Within DFT-PBEsol, CaZrTi2O7 (C2) is found to have a transverse speed of sound in a polycrystal of 3.186 km/s and an elastic Debye temperature of 444.1 K. AuGa (P63/mmc) was studied in DFT-PBEsol (remark: doubtful), where its density equals 12.05 g/cm³.